First-principles data

compound & symmetry & system & functional & substitution energy [eV] \\
\hline
tetragonal intermetallic Au$_{6}$In & P4/mmm, No. 123 & $\mathrm{Mg_{In}}$ defect, site fraction 1/4 & SevenNet-0 (machine-learned potential) & -1.11 \\
FeGa3 & P42/mnm & S substituting for Ga (3-fold site), 1 in 24 & PET-OMat-S (machine-learned potential) & 0.60 \\